Computed values

PBEsol run on Sn2Ge3S2Te3 (Cm), +1% uniaxial strain along [100], other dimensions held finished: strain energy per atom = 0.487 meV atom⁻¹, applied uniaxial stress (σ > 0 for tension) = 0.609 GPa
r2SCAN+D3(BJ) run on SO2 (P212121) finished: frequency of the lowest Γ-point optical mode (negative values denote imaginary frequencies) = 53.94 cm⁻¹
r2SCAN run on Cd2Pb2P3Sb (C2) (remark: without LO-TO splitting) finished: highest optical phonon frequency at Γ = 291 cm⁻¹
HISS+SOC run on Na2Ga2OSe3 (C2), -0.5% uniaxial strain along [010] finished: calculated energy gap = 3.22 eV
PBEsol+SOC run on CuAl4 (R-3m) finished: calculated energy gap = 0.00 eV
vdW-DF2 run on CeNI (P4/nmm) finished: calculated direct band gap = 0.978 eV
PET-OMat-S (machine-learned potential) run on Sr2TiGeO6 (Fm-3m) finished: volume = 11.8 A^3/atom
r2SCAN+SOC run on YPt6Sb (P4/mmm) finished: average DOS within approximately ±0.2 eV of the Fermi level = 0.344 states/eV per atom